First-principles data

Calculations on LaYV2O8 (I-4m2) with HLE17 yield an electron effective mass of 1.88 electron masses.